Simulation summary

NaLuPb (P63/mmc, No. 194) | r2SCAN | V/N 26 Å^3/atom
Li7Fe6O13 (P1, No. 1) | HSE06 | calculated electronic band gap 1.4 eV